Q: What does ωB97X-D3(BJ) give for gaseous Ga(O)Me⁻ (doublet, anion of: methyloxogallium)?
A: The charge on the Ga atom from Hirshfeld population analysis (HPA) is 0.01 e, the charge on the O atom from Hirshfeld population analysis (HPA) is -0.69 e, the net Hirshfeld charge on the Me ligand is -0.31 e, the Hirshfeld spin on Ga is 0.62, the Hirshfeld spin on O is 0.19 and the Hirshfeld spin population on CH₃ is 0.19.

Task: estimate the r2SCAN+rVV10 result for cubic zinc-blende AlN with 12.5% of the cations substituted by Zn and 12.5% by Si (stress-free, Al₃₆Zn₆Si₆N₄₈ SQS supercell, one configuration).
Answer: effective coordination number of Al 3.9, mean bond length at Al sites 1.884 Å, effective coordination number of Si 3.9, mean bond length at Si sites 1.768 Å, effective coordination number of Zn 3.9 and mean bond length at Zn sites 2.012 Å

Task: estimate the r2SCAN+rVV10 on rescaled r2SCAN geometries result for O trapped at a vacancy in Pd [Fm-3m] (O next to 3 Pd) (remark: not checked against measurements; run without spin, though r2SCAN would give the crystal moments).
Answer: interstitial O–vacancy binding energy without zero-point correction (positive = attractive) 0.85 eV and energy released when the vacancy captures an interstitial O atom (positive if exothermic, with r²SCAN zero-point correction) 0.87 eV

Task: estimate the transition-state theory on r2SCAN+rVV10 with rev-vdW-DF2's prefactor result for a single Mo adatom on clean tetragonal W₂N(001) (β-Mo₂N structure) (remark: this method missed its lab check on barriers; the adatom is metastable, as it's lower once it enters or rearranges the surface; the slab's magnetism may be an artefact; the surface is metastable, as it has a lower form).
Answer: single-path hopping rate in the most favourable direction at 25 °C 6.8e-05 s⁻¹, single-path hopping rate in the most favourable direction at 100 °C 0.13 s⁻¹, single-path hopping rate in the most favourable direction at 250 °C 760 s⁻¹ and single-path hopping rate in the most favourable direction at 400 °C 91000 s⁻¹

Task: estimate the r2SCAN with a full core hole result for an O atom (neighbours Ga at 1.83 Å (which has 4 O), Ga at 1.87 Å (4 O), In at 2.16 Å (5 O); 2.41 Å from the defect) at an O vacancy (charge +2; the missing O was bonded to 3 In and 1 Ga; nearest metals In at 2.2 Å, In at 2.3 Å, Ga at 2.3 Å, In at 2.7 Å and In at 3.4 Å) in non-crystalline InGaZnO₄ formed by cooling at 270 kelvin per picosecond (broadening = 1 eV, energy calibrated to expt. ZnO peak) (remark: such values missed their lab check; a learned potential made the glass; the structure isn't a minimum in HSE06).
Answer: O K-edge absorption threshold (taken at a cross-section of 0.25 Mb) 532.70 eV, O K-edge XAS centroid (528–548 eV) 538.28 eV, oxygen K-edge absorption peak energy (1st of 2 peaks) 534.7 eV and energy position of oxygen K-edge XANES peak 2 of 2 543.3 eV

Task: estimate the HSE06 result for Al substituting for Hf in a TiN(001)/monoclinic HfO₂(010)/TiN(001) stack carrying 3.7 extra O atoms per nm² (5.9 angstrom from the electrode's outer atomic plane at interface no. 1, inside monoclinic HfO₂, bonding partners 7 O, 9.4×10¹³ per square centimetre) (remark: one site in one model).
Answer: equilibrium defect charge state at the electrode's Fermi level -1 e, Bader electrons gained by the electrode from the defect -0.44, nearest-neighbour distance of the Al atom (Al–O) 1.9 Å and Q_Bader(Al) 2.59 e

Task: estimate the r2SCAN+rVV10//rev-vdW-DF2 result for the reaction CH3CH2CH2* → CH3CH2CH* + H* on Ni/Si-terminated NiSi(010) (axes b < a < c) (remark: the same calculation in rev-vdW-DF2 missed its lab check).
Answer: Ea from the adsorbed reactant 1.37 eV

Task: estimate the CCSD(T)//ωB97X-D3(BJ) result for the bimolecular gas-phase abstraction step H + SiHF₃ → SiF₃ + H₂ (remark: the same calculation in ωB97M-V missed its lab check on activation energies).
Answer: ΔH‡ (298 K, doublet path, vs. separated reactants) 34.8 kJ mol⁻¹

Q: What does r2SCAN give for O at an interstitial site in amorphous Ga-Zn oxide (Ga:Zn = 2:1 at. ratio) (charge 0, as a peroxide ion, with O bonded to Ga at 1.94 Å, Ga at 1.96 Å, and O bonded to Ga at 1.89 Å, Zn at 2.33 Å) (remark: a learned potential made the glass; the holes would rather be in the valence band)?
A: The d(O–O) is 1.480 Å, the ω_max of the defect (harmonic, host fixed) is 883 cm⁻¹ and the average Bader charge of those O atoms is -0.70 e.

Q: What does HSE06 give for a substitutional Re dopant (ReSi) in diamond cubic silicon (remark: a charge may not be stable)?
A: The highest stable charge state is 1 e.

Q: What does r2SCAN give for an O atom (bonded to 3 In and 1 Zn; 2.53 Å from the defect) at interstitial H (charge +1; as a hydroxyl; nearest metals Zn at 2.2 Å, Ga at 2.4 Å, In at 2.5 Å, In at 2.8 Å and In at 2.9 Å) in amorphous In-Ga-Zn-O (In:Ga:Zn = 5:1:3) (remark: such values missed their lab check; a learned potential made the glass)?
A: The ¹⁷O quadrupole coupling constant (C_Q) is 2.28 MHz and the asymmetry parameter η of the electric field gradient tensor is 0.22.

Q: What does DD-PBE0 on HSE06 geometries give for a vacancy–C defect pair (VSi–CSi) in 4H-silicon carbide (4H polytype, charge -1, spin 3/2, on the hexagonal site of Si and the quasi-cubic site of Si, about Cs symmetry, nucleus: Si with 4 C at 1.87 to 1.92 Å, 1.88 Å from the atom with the most spin, mean of 2 alike) (remark: the isotropic part lacks core polarization)?
A: The A_iso(²⁹Si) is 11.2 MHz and the A_dip(²⁹Si) (A∥ = A_iso + 2A_dip) is 0.24 MHz.

Q: What does PBEsol give for polar orthorhombic ZrO₂ (space group Pca2_1) with 6.25% of the cations replaced by Sc and 6.25% by Nb (at zero stress, single quasirandom Zr₂₈Sc₂Nb₂O₆₄ supercell without domain walls, tensor axes: 1 long axis, 3 along P (P = 0 in fluorite)) (remark: not checked against measurements)?
A: The stiffness matrix element C11 is 353 GPa, the stiffness matrix element C22 is 370 GPa, the stiffness matrix element C33 is 360 GPa, the stiffness matrix element C23 is 123 GPa, the stiffness matrix element C13 is 106 GPa and the stiffness matrix element C12 is 139 GPa.

Q: What does rev-vdW-DF2 give for F atom transfer from adsorbed SiFCH₃ to the Si-terminated NiSi₂(111) surface, leaving SiCH₃* (remark: this method missed its lab check)?
A: The Ea from the adsorbed reactant is 0.51 eV.

Q: What does ωB97M-V/SMD//B3LYP-D4 with no outer waters give for the aqueous conversion of [Ti(C8H5O4)(OH)3(H2O)2] (distorted octahedral, singlet, ligand bound by 1 carboxyl O, protonated at carboxyl O) to [Ti(C8H5O4)(OH)3(H2O)] (octahedral, singlet, ligand bound by 2 carboxyl O, protonated at carboxyl O) (balanced by liquid water; ligand, in any protonation state: phthalate) (remark: not checked against measurements)?
A: The ΔG°(25 °C) is -7.9 kJ mol⁻¹.

Q: What does r2SCAN with HSE06 band edges give for a K interstitial (Kᵢ) in rutile titania (at the chemical-potential limit giving the lowest formation energy, Δμ(K) = -1.8 eV (elemental reference)) (remark: a lower state may be missing; not checked against measurements)?
A: The formation energy in the +1 charge state with the Fermi level at the valence band maximum is 2.13 eV and the formation energy (EF = Eg/2) is 3.82 eV.

Q: What does transition-state theory with Eckart tunneling on ωB97M-V//ωB97X-D3(BJ) give for the gas-phase abstraction pathway from Ni(dmap)2 + H to Ni(CH₃N(CH₃)CH₂C(CH₃)O)(dmap) + H₂ (dmap: 1-dimethylamino-2-propoxide) (remark: not checked against measurements)?
A: The log10 k at 100 °C (high-pressure limit, k in cm³ molecule⁻¹ s⁻¹) is -11.2, the log10 k at 200 °C (high-pressure limit, k in cm³ molecule⁻¹ s⁻¹) is -11.0, the log10 k at 300 °C (high-pressure limit, k in cm³ molecule⁻¹ s⁻¹) is -10.8 and the log10 k at 400 °C (high-pressure limit, k in cm³ molecule⁻¹ s⁻¹) is -10.6.

Task: estimate the r2SCAN+rVV10//rev-vdW-DF2 result for the reaction CuCl* → Cu* + Cl* on Al-terminated θ-CuAl2(001) precovered with 4.1 CH3 per nm² (periodic surface cell of 1.46 square nanometres) (remark: this method puts whole depositions too far uphill; the surface itself rearranges; an adsorbed state may be short-lived; it may split as it lands; an adsorbed atom has sunk below the surface).
Answer: reaction energy for separately adsorbed reactants and products -0.67 eV

Q: What does HSE06 + Boltzmann transport with a constant mean free path give for hcp ruthenium metal (r²SCAN geometry) (remark: not checked against measurements)?
A: The transverse Lorentz-force magnetoresistance Δρ/ρ (mean over three axes, B × MFP = 100 T nm) is 0.44 %, the transverse Lorentz-force magnetoresistance Δρ/ρ (mean over three axes, B × MFP = 1000 T nm) is 15 %, the ordinary (orbital) longitudinal magnetoresistance averaged over three axes at a field–mean-free-path product of 100 T nm is 0.097 % and the ordinary (orbital) longitudinal magnetoresistance averaged over three axes at a field–mean-free-path product of 1000 T nm is 2.9 %.

Task: estimate the RPBE ΔSCF on r2SCAN+rVV10 geometries result for a C atom (in C8H10O2Ru; bonded to 3 C and Ru; one of 2 alike) of reacted tricarbonyl(2,3-dimethylbutadiene)ruthenium (split into C8H10O2Ru (on Mo) and CO (on Mo)) on bare (110)-oriented molybdenum surface (adsorbed at an areal density of 0.89/nm²) (remark: not checked against measurements; other products may be lower; a charge-transfer final state, so the main line may lie higher).
Answer: core-level C 1s binding-energy shift (relative to C bonded to 3 C and Ru in gaseous Ru(dmbd)(CO)3, after adding the adsorbate-free surface's work function) -1.72 eV

Task: estimate the r2SCAN+rVV10 result for a vacuum-separated Hf₀.₅Zr₀.₅O₂ (101) slab containing 6 cation planes and constructed from the tetragonal structure (space group P42/nmc) (indexed on a 3.6 × 3.6 × 5.2 Å cell, Hf and Zr in alternate planes, bare, doped with 2 N for O and 1 O vacancy per 45 Å² cell, dopants in the second cation layer) (remark: not checked against measurements; the doped film is only metastable).
Answer: mean number of cations bound to N 4, mean distance from N to its bonded neighbours 2.180 Å, mean net atomic charge of N from Bader analysis -1.71 e, minimum N–N separation 3.41 Å, shortest N–V_O distance 2.33 Å and mean per-bond change in bond vector at large distances from the dopants 0.01 Å

Q: What does scalar-relativistic PBE0 give for a two-atom system of uncharged Ti and Bi in free space (lowest-energy electronic solution found, vs. two non-interacting atoms) (remark: not checked against measurements)?
A: The interaction energy at a separation of 0.3 Å is 10218.4 eV, the interaction energy at a separation of 0.35 Å is 6838.7 eV, the interaction energy at a separation of 0.4 Å is 4687.6 eV, the interaction energy at a separation of 0.45 Å is 3322.6 eV, the interaction energy at a separation of 0.5 Å is 2426.4 eV and the interaction energy at a separation of 0.6 Å is 1355.9 eV.

Task: estimate the CCSD(T)//ωB97X-D3(BJ) result for the process CH₂FO(g) + e⁻ → CH₂F(g) + O⁺(g) + 2e⁻ (parent molecule: fluoromethoxy radical) (remark: not checked against measurements).
Answer: thermochemical threshold at 0 K 17.78 eV

Q: What does ωB97M-V//ωB97X-D3(BJ) give for the gas-phase dissociative ionization e⁻ + Si(OMe)3(OPh) → Si(OMe)3⁺ + OPh + 2 e⁻ (remark: not checked against measurements)?
A: The thermochemical threshold at 0 K is 10.59 eV.

Q: What does ωB97M-V/C-PCM//B3LYP-D4 give for Zr–N bond scission by HCl(aq) in the Zr(OH)₃-NH₂ cluster model of an oxidized Zr nitride surface (3 extra explicit H2O, [preassociated etchant] = 1 M, via initial coordination of the entering group to the metal) (remark: this method missed its lab check; the metal has fewer neighbors than in many solids, so may react far more easily than its film; the metal may hold too few waters; ωB97M-V's barriers on metals are below measured ones)?
A: The free energy of activation ΔG_act (25 °C, max. rise from reactants or any prior minimum) is 69.3 kJ mol⁻¹ and the log10(k_Eyring/s⁻¹) per bond at 25 °C with 1 mol/L pre-associated etchant is 0.7.

Task: estimate the r2SCAN+rVV10 result for N₂O on hydroxylated α-quartz SiO₂(0001) with 9.7 geminal (Q2) silanols per nm² (molecularly adsorbed at 0.70 per nm²).
Answer: Bader charge on the adsorbate (net, positive for electron loss) -0.01 e and adsorption-induced change in vacuum level, ΔE_vac -0.01 eV

Task: estimate the optB88-vdW//rev-vdW-DF2 result for the fragmentation of Rh(111)-bound BH₂OC(CF₃)(CHC(CF₃)(O)) into BH₂ and hexafluoroacetylacetonate (hfac) adsorbates (hfac: hexafluoroacetylacetonate) (remark: the same calculation in rev-vdW-DF2 missed its lab check; the barrier may be far too high, as the path may not begin at the reactant's lowest pose).
Answer: ETS − E(gas-phase reactant) -1.59 eV

Task: estimate the LAK with a full core hole on r2SCAN geometries result for an O atom (neighbours Ga at 1.88 Å (which has 5 O), In at 2.09 Å (5 O), In at 2.23 Å (6 O)) in amorphous In-Ga-Zn-O (In:Ga:Zn = 2:2:1) (non-defective cell, melt-quench realization 1, spectrum broadened by 1 eV, photon energies calibrated using the experimental ZnO peak) (remark: not checked against measurements; a learned potential made the glass).
Answer: oxygen K-edge photoabsorption cross section at peak 1 of 2 0.91 Mb and O K-edge XAS peak cross-section (peak 2 of 2) 0.81 Mb

Q: What does transition-state theory on rev-vdW-DF2//r2SCAN+rVV10 give for tetrakis(dimethylamido)titanium adsorbed on a full inhibitor layer of acetylacetone (enol) (bound by Hacac + NH2* → C5H7O2* + NH3; 3.4 per nm²) on amorphous Si₃N₄ with surface densities of 4.3 NH₂ and 4.3 NH per nm² (1.16 nm² periodic slab model) (remark: not checked against measurements; one patch of a glass that a learned potential made; the slab has a lower form; with estimated vibrations)?
A: The log10 of the rate coefficient for molecular desorption in s⁻¹ at 150 °C is 12.3.

Task: estimate the ωB97M-V//ωB97X-D3(BJ) result for gaseous InCl2(NHtBu) (name: (tert-butylamido)dichloroindium) (remark: the ion is at best metastable).
Answer: positive-ion energy change on relaxing from the neutral's geometry -0.67 eV

Q: What does ωB97M-V//ωB97X-D3(BJ) give for gaseous IrO2F2⁻ (singlet, anion of: difluorodioxoiridium)?
A: The E(triplet) − E(singlet) is 0.38 eV.

Q: What does RPBE//r2SCAN+rVV10 give for the etch step (*Si)2GeCl2 + Cl(g) → (*Si)GeCl3 + *Si• (Cl• breaking the Ge-Si back bond, from the Ge side; once the site has reacted with 1 Cl2) on Si₀.₅Ge₀.₅(100) 2×1 with a single Cl bonded to each dimer atom (initial bond lengths at one Ge site: Ge–Cl 2.14 and 2.24 Å, Ge–Si 2.37 and 2.46 Å, cell area 1.22 nm²) (remark: not checked against measurements; includes the strain of a crowded layer; one random arrangement of the alloy; the path was followed in a higher electronic state; without the halogen atom's spin-orbit coupling)?
A: The reaction energy from the separated reactants to the product is -1.37 eV.